DFT results

DFT (r2SCAN) run on AlFe9Si6 (space group #38), two solute atoms near each other finished: lattice constant a = 9.303 Å, cell length b = 11.72 Å, unit-cell edge length c = 6.750 Å, closest separation of the Al atom pair = 2.611 Å
r²SCAN+SOC run on Ba2Pt2Al (space group #166), (11-20)-oriented surface, film 4.4 angstroms in thickness (remark: doubtful) finished: density of states within about 0.2 eV of the Fermi energy = 0.788 states/eV per atom
MACE-MPA-0 (machine-learned potential) run on UNiPt4 (space group #216) finished: B0 = 223 GPa
DFT (r2SCAN) run on molybdenum phosphide (space group #156), Cd at the Mo position, 1-in-18 replacement finished: density of states within about 0.4 eV of the Fermi energy = 0.367 states/eV per atom
DFT-PBEsol run on Sc2MnRh3 (space group #65) finished: V/N = 15.2 A^3/atom
DFT-PBEsol run on Ti4MoAl3 (space group #139) (remark: doubtful: the average over energy may be far from the value at the Fermi level itself, and can even change the other way) finished: density of states within about 0.4 eV of the Fermi energy = 0.848 states/eV per atom
HSEsol run on dinickel silicide (space group #59) finished: theoretical bandgap energy = 0.00 eV [expt.: Ni2Si (Pnma): band gap 0 eV (metallic, no gap)]
MS1 run on YPt3P (space group #107), (100)-oriented surface, film 7.9 angstroms in thickness (remark: doubtful: it includes the strain energy of another functional's geometry) finished: E_surf = 1.63 J m-2
r²SCAN+rVV10 run on CoGeO3 (space group C2/c), (001) surface, 9.9 Å film (remark: doubtful: it includes the strain energy of another functional's geometry) finished: E_surf = 1.46 J m-2
vdW-DF-cx run on BiAs3S6 (space group P21/m), Sb substituting for S (site 1 of 6), 1 in 24 finished: theoretical width of the largest electronic gap close to EF = 0.524 eV, theoretical electronic gap between occupied and empty levels = 0.000 eV
hybrid DFT (HSE06) run on ordered Sr0.5Ca0.5Ag (space group #123), (110)-oriented surface, film 8.0 angstroms in thickness (remark: doubtful: it includes the strain energy of another functional's geometry) finished: E_surf = 0.54 J m-2
DFT (r2SCAN) run on Hf2TaAu (space group #123), (110)-oriented surface, film 7.1 angstroms in thickness finished: density of states within about 0.2 eV of the Fermi energy = 0.947 states/eV per atom
mTASK run on aluminum vanadate (space group #13), Mg at the Al position, 1-in-4 replacement (remark: doubtful) finished: theoretical width of the largest electronic gap close to EF = 1.212 eV
r²SCAN+D3(BJ) run on HfTiSe3Te (space group P21/m), neutral Cu interstitial, 24-atom cell finished: displacement d_max of the most displaced host atom = 0.067 Å
r²SCAN+D3(BJ)-ATM run on GaAl2BN4 (space group #82), (100)-oriented surface, film 8.5 angstroms in thickness (remark: doubtful: a missing or small moment may come from starting with too little spin, or none) finished: E_surf = 5.21 J m-2
DFT (r2SCAN) run on BaNb7O9 (space group #123), vanadium at the Nb position (site 3 of 3), 1-in-14 replacement finished: density of states within about 0.4 eV of the Fermi energy = 0.280 states/eV per atom
DFT (r2SCAN) run on NbMo3 (space group #166), (0001)-oriented surface, film 3.7 angstroms in thickness finished: E_surf = 2.97 J m-2
hybrid DFT (HSE06) run on Ta2NbMo8 (space group C2/m), (001) surface, 20.5 Å film (remark: doubtful: it includes the strain energy of another functional's geometry) finished: E_surf = 3.55 J m-2
r²SCAN+SOC run on ordered Zr0.5Ti0.5SnS4 (space group #10) finished: density of states within about 0.4 eV of the Fermi energy = 0.118 states/eV per atom
DFT-PBEsol run on ZrNbRh6 (space group #194), neutral Zr-site vacancy, 48 atoms per supercell finished: density of states within about 0.4 eV of the Fermi energy = 0.915 states/eV per atom
PET-OMAD-S (machine-learned potential) run on ScPtGa (space group P-6m2), neutral Ga-on-Pt antisite, 36-atom cell, from the pure elements finished: formation energy = 0.84 eV
MACE-MPA-0 (machine-learned potential) run on Nb4WSi3 (space group #140) finished: V/N = 15.8 A^3/atom
r²SCAN+rVV10 run on molybdenum trioxide-II (space group #11), Ag at the Mo position, 1-in-8 replacement finished: lattice constant a = 3.881 Å, cell length b = 3.682 Å, unit-cell edge length c = 7.226 Å, doped-site bond distance d_avg, averaged over the 4 nearest neighbours = 1.992 Å, relative change in volume per atom = 1.569 %
PET-OMat-S (machine-learned potential) run on Mg3RuPd2Ge3 (space group #189) finished: isotropic shear modulus μ (Hill approximation) = 39.33 GPa, Young's modulus (Voigt–Reuss–Hill average) = 104.3 GPa, second-order elastic constant C11 = 166.7 GPa, second-order elastic constant C12 = 93.22 GPa, second-order elastic constant C13 = 67.44 GPa, second-order elastic constant C33 = 126.7 GPa